{"formula": "SrCa₄La", "sg": "P4/mmm, tetragonal", "xc": "r2SCAN", "net spin moment [Bohr magnetons per atom]": 0.33}
{"formula": "VPdSi", "sg": "Pnma, orthorhombic", "xc": "r2SCAN", "net spin moment [Bohr magnetons per atom]": 0.00}
{"formula": "Sr₂FeSbO₆", "sg": "P1̄, triclinic", "xc": "r²SCAN+U", "net spin moment [Bohr magnetons per atom]": 0.00}
{"formula": "CuMg₆MnO₈", "sg": "P4/mmm, tetragonal", "xc": "r²SCAN+U", "net spin moment [Bohr magnetons per atom]": 0.34}